Simulation summary

Ta₂SnS₆ (No. 2) was studied in r2SCAN+D3(BJ), where its E_form equals -1.0 eV/atom. Within OFR2, MgCrF₆ (No. 148) (remark: doubtful: it includes the strain energy of another functional's geometry) is found to have an E_form of -2.9 eV/atom. BaTaIrO₆ (No. 149) was studied in GGA-PBEsol (remark: doubtful), where its E_form equals -2.1 eV/atom. Within HSE06 hybrid DFT, ScNbP2 (P4/mmm) (remark: doubtful: it includes the strain energy of another functional's geometry) is found to have an E_form of -1.2 eV/atom. MgCd₂Zn₂O₅ (No. 9) was studied in GGA-PBEsol, where its E_form equals -1.5 eV/atom. In₃B₂As₄Sb (No. 8) was studied in GGA-PBEsol, where its E_form equals 0.1 eV/atom. Within GGA-PBEsol, Ca₆MoW₃O₁₈ (No. 146) is found to have an E_form of -2.7 eV/atom. Within GGA-PBEsol, V₃Ir₂ (No. 123) is found to have an E_form of -0.4 eV/atom. Mo6SnPb (P4/mmm) was studied in r2SCAN meta-GGA, where its E_form equals 0.5 eV/atom. Within r2SCAN meta-GGA, CuMn₂IO₆ (No. 146) is found to have an E_form of -1.1 eV/atom. Ga₃Al₅N₇Sb (No. 156) was studied in r2SCAN meta-GGA, where its E_form equals -1.1 eV/atom. Within r2SCAN+SOC, Zr₂Au₄Zn₃ (No. 12) (remark: doubtful: it includes the strain energy of another functional's geometry) is found to have an E_form of -0.4 eV/atom.